DFT results

The (311) surface plane of intermetallic RhCo3 (space group Pm-3m, #221) (slab thickness = 4.3 Å) was studied in BLYP, where its work function equals 4.17 eV.
The (010) surface plane of intermetallic Ti5NbIr6 (space group Immm, #71) (slab thickness = 10.5 Å) was studied in HISS, where its calculated band gap E_g equals 0.00 eV.
A Bi substitutional on Ti (site 6 of 7) in Ti7HfC4N4 (space group R3m, #160) (14.3% Bi doping) was studied in DFT-PBEsol (remark: doubtful), where its mean density of states in a window of roughly ±0.4 eV centred on E_F equals 0.207 states/eV per atom.
Au2GeBi2 (space group P-1, #2) was studied in PBEsol+D3(BJ) (remark: doubtful: it includes the strain energy of another functional's geometry), where its ΔE_f equals -0.01 eV/atom.
Within PET-MAD-S 1.6 (machine-learned potential), K3F2Br (space group Immm, #71) is found to have a G_H of 12.07 GPa, a Hill-averaged Young's modulus of 30.97 GPa, a Poisson's ratio ν_H in the Hill approximation of 0.283, a speed of sound (longitudinal, polycrystalline) of 3.936 km/s, a transverse sound velocity v_t of the polycrystalline aggregate of 2.165 km/s and a θ_D from the mean sound velocity of 244.8 K.
Within HISS, BaTiH4 (space group R-3m) (remark: doubtful: the cell's symmetry or starting geometry may have kept it from a lower structure) is found to have a mean density of states in a window of roughly ±0.4 eV centred on E_F of 0.287 states/eV per atom.
A (100) surface slab of intermetallic YRh2Ga2 (thickness ≈ 8 Å, indices referred to the ordered cell, Zn substituted for the outermost Ga) was studied in DFT-PBEsol, where its work function equals 4.20 eV.
Within DFT-HSE06, a neutral missing Al atom in AlIn3P2As2 (space group C2, #5) (32-atom cell, μ_i = μ_i(pure element)) (remark: doubtful: it includes the strain energy of another functional's geometry) is found to have an energy of formation of 5.35 eV.